DFT results

HISS predicts that the (11-20) surface of KMgSbCl6 (P312) (6.7 Å film) has a calculated band gap of 5.28 eV. HSE06 gives a sheet of SnSiTe3 (P-31m) (2 layers) a calculated band gap of 0.00 eV. PBEsol predicts that the point defect Pt(Rh) in Cu3 Rh1 Zr4 (R3̄m) (1 in 4) has an electronic DOS in a window of about ±0.4 eV centered on the Fermi energy of 0.877 states/eV per atom. r²SCAN0 predicts that Re substituting for Bi in tetradymite-type Bi2Te2Se (R-3m) (1 in 14) (remark: doubtful: the k-mesh, or the interpolation on it, may be too coarse) has a calculated largest Eg near the Fermi energy of 0.916 eV and a calculated ε(lowest unoccupied) − ε(highest occupied) of 0.916 eV. As measured, undoped Bi2Te2Se (R-3m) has a band gap of 0.29 eV (maximum of Bi2Te3-Bi2Se3 solid solutions, near this composition). MACE-MPA-0 (machine-learned potential) predicts that Mn4 Nb5 Ru1(110) surface (P4/mmm) (8.6 Å film) has a specific surface energy of 1.94 J/m^2. HISS gives Cs1 S3 Sn1(110) surface (P1̄) (7.2 Å film) a conduction band minimum below the vacuum level of 2.45 eV. HSE06 predicts that the (0001) surface of hexagonal YH3O3 (P63/m) (3.5 Å film) has a conduction band minimum below the vacuum level of 1.05 eV. HSE06 predicts that Bi substituting for Sc (next to 3 Ge, 10 Sc and 2 Te) in Sc10Ge3Te3 (P-62m) (1 in 20) has an electronic DOS in a window of about ±0.4 eV centered on the Fermi energy of 0.589 states/eV per atom. r²SCAN+SOC predicts that the (100) surface of SrAu2Al2 (I4/mmm) (8.6 Å film) has a specific surface energy of 1.10 J/m^2. PBEsol predicts that the point defect Va(Au)⁰ (next to 3 Au) in Au3 Ga1 Sr2 (Pmm2) (24-atom cell, from the pure elements) has a formation energy of 1.09 eV. HSE03 gives the (11-20) surface of Hf4C2SiGe (P-6m2) (4.9 Å film) a calculated band gap of 0.00 eV. r2SCAN predicts that the point defect Pb(Bi) in As1 Bi2 La6 Te3 (P1̄) (1 in 6) has a ΔE_sub of 0.76 eV.